DFT results

Crystal, Space group, Case, Method, Remark, Result
rhombohedral CsCdN3O6, No. 146, "neutral H in an interstitial position, 33-atom simulation cell", r2SCAN+D3(BJ), -, total magnetization of the cell 1 μ_B; maximum local spin moment 0.372 μ_B
monoclinic RbCrCl3, No. 15, "(100) slab, 12.0 Å thick layer", MACE-MPA-0 (machine-learned potential), not the ground state, surface energy 0.11 J/m²
fcc Fe, No. 225, "substitutional Ge dopant, 1/27 substitution", r2SCAN+rVV10, doubtful, total magnetization of the cell 71.69 μ_B
tetragonal TaW6Al, No. 123, "neutral Al vacancy, 32-atom simulation cell", DFT (PBEsol), -, DOS within ~0.4 eV of EF 0.724 states/eV per atom